Simulation summary

Sn<sub>7</sub>C<sub>3</sub> (Cm, monoclinic) was studied in r2SCAN meta-GGA, where its mean first-shell distance ⟨R⟩ for the Sn site equals 2.679 Å. Sn<sub>7</sub>Si<sub>2</sub>C<sub>3</sub> (Cm, monoclinic) was studied in r2SCAN meta-GGA, where its mean first-shell distance ⟨R⟩ for the Sn site equals 2.410 Å.